Simulation summary

## BiSbTe₃ (P2₁/m)
r2SCAN+rVV10 results
remark: doubtful: it includes the strain energy of another functional's geometry
total energy with respect to the P2/m-ordered phase: -0.905 meV per atom

## Sn2S3Se (Cm), Cm order
PBE+D3(BJ) results
total energy with respect to the P2/m-ordered phase: 0.093 meV per atom